H* + MoF2* → HF* + MoF* on Si-terminated tetragonal MoSi2(112) | rev-vdW-DF2 (remark: this method missed its lab check; the surface itself rearranges) | E_act vs. separately adsorbed reactants: 0.52 eV
step in which adsorbed RuCl2(CO)3 and adsorbed AlCl3 react to give adsorbed RuCl(CO)3 and adsorbed AlCl4 on Al-terminated RuAl(100) | RPBE//rev-vdW-DF2 (remark: only an estimate, as no saddle converged) | E_act vs. separately adsorbed reactants: 0.52 eV
the reaction Rh(acac)(CO)2* + O* → Rh(CH3C(O)CHC(CH2)O)(CO)2* + OH* on Rh(111) precovered with 5.1 O per nm², 1.57 nm² cell, acac: acetylacetonate | r2SCAN+rVV10//rev-vdW-DF2 (remark: the same calculation in rev-vdW-DF2 missed its lab check on clean surfaces' barriers; the slab's lower magnetic state isn't used) | E_act vs. separately adsorbed reactants: 0.98 eV
reaction TiCl4* + SiI3* → TiCl3* + SiClI3* on Si-terminated C49-TiSi2(021) (axes a < c < b) | r2SCAN+rVV10//rev-vdW-DF2 (remark: the same calculation in rev-vdW-DF2 missed its lab check; the surface itself rearranges; an adsorbate has partly split; close to its periodic image, so may depend on the cell's size; DFT didn't follow the whole path) | E_act vs. separately adsorbed reactants: 0.10 eV
surface step CH3C(CH2)CC(CH2)CH3* + O* → CH3C(CH)CC(CH2)CH3* + OH* on the (10-11) face of ruthenium | optB88-vdW//rev-vdW-DF2 (remark: the same calculation in rev-vdW-DF2 missed its lab check) | E_act vs. separately adsorbed reactants: 1.18 eV
reaction of adsorbed cyclo[C(CC)CHCH(O)CHCHCH] with adsorbed O to adsorbed cyclo[C(CC)CCH(O)CHCHCH] and OH on Mo(111) | RPBE//rev-vdW-DF2 | E_act vs. separately adsorbed reactants: 1.27 eV
the reaction Ti(N(CH3)2)2N* + H* → Ti(N(CH3)2)N* + HN(CH3)2* on N/Ti-terminated TiN(100) | RPBE//rev-vdW-DF2 (remark: the saddle is only one stage's, and another may be higher; DFT didn't follow the whole path) | E_act vs. separately adsorbed reactants: 1.17 eV
surface step CH2NC(CH3)NC* + O* → CHNC(CH3)NC* + OH* on the (111) face of iridium | optB88-vdW//rev-vdW-DF2 (remark: the same calculation in rev-vdW-DF2 missed its lab check) | E_act vs. separately adsorbed reactants: 1.05 eV
the reaction AlCl2* + CoCl2* → AlCl3* + CoCl* on Al/Co-terminated CoAl(110) | optB88-vdW//rev-vdW-DF2 (remark: the same calculation in rev-vdW-DF2 missed its lab check; the program warned about an electronic state; only an estimate, as no saddle converged) | E_act vs. separately adsorbed reactants: 0.07 eV
elementary step TaBr2(ads) + H(ads) → TaBr(ads) + HBr(ads) on the Al-terminated (110) surface of Al3Ta | rev-vdW-DF2 (remark: this method missed its lab check) | E_act vs. separately adsorbed reactants: 1.84 eV
elementary step MoO(OH)Cl2(ads) + H(ads) → MoOCl2(ads) + H2O(ads) on the Si-terminated (110) surface of Mo3Si | r2SCAN+rVV10//rev-vdW-DF2 (remark: the same calculation in rev-vdW-DF2 missed its lab check; a lower path, on which other bonds change too, may exist; only an estimate, as no saddle converged) | E_act vs. separately adsorbed reactants: 1.83 eV
surface step CH3CH(CH3)NCHCNC(CH3)CH3* + O* → CH3CH(CH3)NCHCNC(CH2)CH3* + OH* on the (111) face of nickel | RPBE//rev-vdW-DF2 | E_act vs. separately adsorbed reactants: 1.06 eV
elementary step Si2H6(ads) + Br(ads) → SiH3SiH2(ads) + HBr(ads) on the Si-terminated (10-12) surface of NbSi2 | RPBE//rev-vdW-DF2 | E_act vs. separately adsorbed reactants: 1.45 eV
the reaction Ta(NH2)I* + H* → Ta(NH2)* + HI* on N-terminated ε-TaN(10-11) | optB88-vdW//rev-vdW-DF2 (remark: the same calculation in rev-vdW-DF2 missed its lab check; only an estimate, as no saddle converged; the top lies below the separated reactants or products) | E_act vs. separately adsorbed reactants: 2.45 eV
*NH3 + *Br → *NH2 + *HBr over Mo/N-terminated β-phase Mo2N(001) | r2SCAN+rVV10//rev-vdW-DF2 (remark: the same calculation in rev-vdW-DF2 missed its lab check; the program warned about an electronic state) | E_act vs. separately adsorbed reactants: 2.08 eV
elementary step *WCl5 + *AlH3Cl → *WHCl5 + *AlH2Cl on the W(110) surface | optB88-vdW//rev-vdW-DF2 (remark: the same calculation in rev-vdW-DF2 missed its lab check; the barrier may be far too high, as the path may not begin at the reactant's lowest pose; only an estimate, as no saddle converged) | E_act vs. separately adsorbed reactants: 1.69 eV
surface step CH3C(N)NCHO* + O* → CH3C(N)NCO* + OH* on the (111) face of copper | rev-vdW-DF2 (remark: this method missed its lab check) | E_act vs. separately adsorbed reactants: 1.36 eV
surface step CH2* + O* → CH* + OH* on the (111) face of platinum | r2SCAN+rVV10//rev-vdW-DF2 (remark: the same calculation in rev-vdW-DF2 missed its lab check) | E_act vs. separately adsorbed reactants: 1.48 eV
elementary step H2* + F* → HF* + H* on Al3Ti(110) with Al termination | optB88-vdW//rev-vdW-DF2 (remark: the same calculation in rev-vdW-DF2 missed its lab check; the saddle has no imaginary mode on a rigid slab; DFT didn't follow the whole path) | E_act vs. separately adsorbed reactants: 1.38 eV
reaction SiCH3* + H* → CH4* + Si* on Si-terminated MnP-type RhSi(011) (axes b < a < c) | r2SCAN+rVV10//rev-vdW-DF2 (remark: the same calculation in rev-vdW-DF2 missed its lab check) | E_act vs. separately adsorbed reactants: 1.91 eV
Al(CH3)3F(ads) + TiF3(ads) → Al(CH3)2F(ads) + Ti(CH3)F3(ads) on Al-terminated γ-TiAl(110) | RPBE//rev-vdW-DF2 (remark: may include the slab's own magnetism; a lower minimum lies just before the saddle) | E_act vs. separately adsorbed reactants: 0.85 eV
reaction Hf(Cp)* + H* → Hf* + CpH* on Si-terminated HfSi(210) (axes b < c < a) | RPBE//rev-vdW-DF2 (remark: only an estimate, as no saddle converged) | E_act vs. separately adsorbed reactants: 3.03 eV
surface reaction Al(N(CH3)2)2(ads) + ScI3(ads) → Al(N(CH3)2)2I(ads) + ScI2(ads) on Al/Sc-terminated Al3Sc(111) | RPBE//rev-vdW-DF2 | E_act vs. separately adsorbed reactants: 1.21 eV